4H-silicon carbide, Pt replacing Si, 4H polytype, charge -1, spin 3/2, on the hexagonal site of Si, about C3v symmetry, nucleus: Si with 4 C at 1.84 to 1.90 Å, 3.09 Å from the atom with the most spin, mean of 6 alike by r2SCAN on HSE06 geometries -> net spin on the atom (in its Voronoi cell) 0.030 electrons
baddeleyite-type hafnium dioxide, Y replacing Hf next to S replacing O, charge 0, spin 1/2, on the O site with 3 Hf at a mean 2.08 Å, about C1 symmetry, nucleus: Hf with 6 O at 2.05 to 2.24 Å and 1 S at 2.44 Å, 2.44 Å from the atom with the most spin by hybrid DFT (HSE06) (remark: this charge is never the stable one) -> net spin on the atom (in its Voronoi cell) 0.011 electrons, net p spin on the atom (in its PAW sphere) 0.001 electrons, net d spin on the atom (in its PAW sphere) 0.006 electrons